Computed values

Crystal & Space group & Case & Method & Remark & Result \\
\hline
(001)-oriented LaTiO3 surface & C2/m, #12 & 17.5 Å film & PBEsol & - & density of states N(E) averaged over approximately E_F ± 0.2 eV 0.338 states/eV per atom \\
V2Ti2O7 & C2/m & (010) surface, 12.8 Å film & r2SCAN+D3(BJ)-ATM & - & density of states N(E) averaged over approximately E_F ± 0.2 eV 0.301 states/eV per atom; degree of spin polarisation around E_F 99.99 %; maximum local spin moment 1.821 μ_B \\
(100)-oriented Ca2Au2Zn surface & P4/mbm, #127 & 3.7 Å film & PBEsol+D3 & doubtful & density of states N(E) averaged over approximately E_F ± 0.2 eV 0.533 states/eV per atom \\
Mg2La3Pt2AuIn & Amm2 & (010) surface, 6.6 Å film & AM05 & - & density of states N(E) averaged over approximately E_F ± 0.2 eV 0.754 states/eV per atom \\
(110)-oriented PtGaAl4 surface & I41/amd, #141 & 8.4 Å film & HSE06 & doubtful & density of states N(E) averaged over approximately E_F ± 0.2 eV 0.323 states/eV per atom \\
(110)-oriented La2Ni2Ga surface & Cmmm, #65 & 11.3 Å film & r2SCAN & - & density of states N(E) averaged over approximately E_F ± 0.2 eV 0.688 states/eV per atom \\
LaPt & Fm-3m & (110) surface, 4.2 Å film & r2SCAN+SOC & - & density of states N(E) averaged over approximately E_F ± 0.2 eV 0.941 states/eV per atom \\
(110)-oriented Mg3Sc4Hf surface & P4/mmm, #123 & 6.8 Å film & r2SCAN+SOC & - & density of states N(E) averaged over approximately E_F ± 0.2 eV 1.304 states/eV per atom \\
(001)-oriented Rh3In surface & Pmmn, #59 & 9.5 Å film & PBEsol & - & density of states N(E) averaged over approximately E_F ± 0.2 eV 1.331 states/eV per atom \\
(110)-oriented HfPdNi surface & I4mm, #107 & 9.3 Å film & v2-sregTM & - & density of states N(E) averaged over approximately E_F ± 0.2 eV 0.662 states/eV per atom \\
(100)-oriented Au2Cu8Si surface & C2/m, #12 & 12.7 Å film & HISS & - & density of states N(E) averaged over approximately E_F ± 0.2 eV 0.238 states/eV per atom \\
(111)-oriented La6CSb2 surface & Fm-3m, #225 & 11.5 Å film & r2SCAN+D3(BJ) & - & density of states N(E) averaged over approximately E_F ± 0.2 eV 1.134 states/eV per atom \\
(110)-oriented TiMo2Al surface & F-43m, #216 & 6.6 Å film & r2SCAN & - & density of states N(E) averaged over approximately E_F ± 0.2 eV 0.716 states/eV per atom \\
NbMnCoGa & - & (110)-cut slab, about 10 Å thick, with Fe for the outermost Co & r2SCAN & - & density of states N(E) averaged over approximately E_F ± 0.2 eV 0.638 states/eV per atom; degree of spin polarisation around E_F -10.42 %; maximum local spin moment 3.565 μ_B \\
Ru2Co3 & C2/m, #12 & - & LDA & - & density of states N(E) averaged over approximately E_F ± 0.2 eV 1.597 states/eV per atom; degree of spin polarisation around E_F -6.66 %; maximum local spin moment 0.833 μ_B \\
(100)-oriented V3Ga2 surface & P4/mbm, #127 & 6.5 Å film & r2SCAN & - & density of states N(E) averaged over approximately E_F ± 0.2 eV 0.935 states/eV per atom \\